Calculated properties

Crystal, Space group, Functional, Result
orthorhombic HoMoB₄, Pbam, r²SCAN+rVV10, elongation of the equilibrium shape 1.031; flatness of the equilibrium shape 1.03; share of the equilibrium shape on its main form of face 34 %; mean surface energy of the equilibrium shape 2.93 J/m²; formation energy of a 5 nm particle -0.472 eV per atom; sphericity of the equilibrium shape 0.94
LiTaO2, P63/mmc, r2SCAN, elongation of the equilibrium shape 1; flatness of the equilibrium shape 1.53; share of the equilibrium shape on its main form of face 41 %; mean surface energy of the equilibrium shape 1.62 J/m²; formation energy of a 5 nm particle -2.453 eV per atom; sphericity of the equilibrium shape 0.86
orthorhombic Sc₄AsS₂, Cmcm, r2SCAN, elongation of the equilibrium shape 1.04; flatness of the equilibrium shape 1.051; share of the equilibrium shape on its main form of face 50 %; mean surface energy of the equilibrium shape 0.98 J/m²; formation energy of a 5 nm particle -1.519 eV per atom; sphericity of the equilibrium shape 0.89
Y2IrO6, P21/c, r2SCAN, elongation of the equilibrium shape 1.04; flatness of the equilibrium shape 1.12; share of the equilibrium shape on its main form of face 44 %; mean surface energy of the equilibrium shape 0.83 J/m²; formation energy of a 5 nm particle -2.375 eV per atom
monoclinic InRuO₄, P2₁/c, r2SCAN, elongation of the equilibrium shape 1.35; flatness of the equilibrium shape 1.05; mean surface energy of the equilibrium shape 1.146 J/m²; formation energy of a 5 nm particle -1.253 eV per atom
D019 Fe3Sn, P63/mmc, r2SCAN, elongation of the equilibrium shape 1.32; flatness of the equilibrium shape 1; share of the equilibrium shape on its main form of face 59 %; mean surface energy of the equilibrium shape 1.353 J/m²; formation energy of a 5 nm particle 0.220 eV per atom; sphericity of the equilibrium shape 0.92
tetragonal GdPaAs₂, P4/mmm, r2SCAN, elongation of the equilibrium shape 1.02; flatness of the equilibrium shape 1; mean surface energy of the equilibrium shape 0.89 J/m²; formation energy of a 5 nm particle -1.266 eV per atom; sphericity of the equilibrium shape 0.81
orthorhombic ZrCoSi, Pnma, r2SCAN, elongation of the equilibrium shape 1.11; flatness of the equilibrium shape 1.05; share of the equilibrium shape on its main form of face 27 %; mean surface energy of the equilibrium shape 2.14 J/m²; formation energy of a 5 nm particle -0.564 eV per atom; sphericity of the equilibrium shape 0.95